First-principles data

We ran HSE06 on Co2Si (Fm-3m) and found that its formation energy per atom is 0.20 eV/atom. In the lab, Co2Si (Pnma) shows a formation enthalpy of -115 kJ/mol (298 K).